DFT results

* monoclinic Mn$_2$FeTa$_6$O$_{18}$ (space group #12): r²SCAN+U electron density of states mass 4.8 m_e, effective density of conduction states at 300 K 2.6e+20 per cm³, distance to the next conduction band of its spin 0.00 eV, hole density of states mass 17 m_e, effective density of valence states at 300 K 1.7e+21 per cm³, distance to the next valence band of its spin 0.00 eV
* rhombohedral NaMn(CN)$_3$ (space group #148): DFT-r2SCAN electron density of states mass 2.3 m_e, effective density of conduction states at 300 K 8.7e+19 per cm³, distance to the next conduction band of its spin 2.31 eV, hole mass 2.6 m_e, hole density of states mass 2.7 m_e, effective density of valence states at 300 K 1.1e+20 per cm³
* rhombohedral Y$_2$Te$_3$ (space group #166): r²SCAN+rVV10 electron density of states mass 1.5 m_e, effective density of conduction states at 300 K 4.4e+19 per cm³, distance to the next conduction band 1.00 eV, hole mass 0.64 m_e, hole density of states mass 1.7 m_e, effective density of valence states at 300 K 5.6e+19 per cm³
* RTA (RbTiO(AsO$_4$)): DFT-r2SCAN electron density of states mass 5.9 m_e, effective density of conduction states at 300 K 3.6e+20 per cm³, distance to the next conduction band 0.00 eV, hole mass 5.6 m_e, hole density of states mass 6.1 m_e, effective density of valence states at 300 K 3.7e+20 per cm³